Simulation summary

With r2SCAN+rVV10 on rev-vdW-DF2 geometries, we obtain for an ordered monolayer of the carboxylic acid C13H23F3O2 (R-COOH → RCOO* + H*, R = 12,12,12-trifluorododecyl, H* on a surface anion) on bare m-ZrO2(-111) surface (molecular coverage 4.51 nm⁻², 2 per periodic cell) (remark: not checked against measurements) an average reaction energy per adsorbate (uncoated surface and gas as reference, negative = favourable) of -2.94 eV.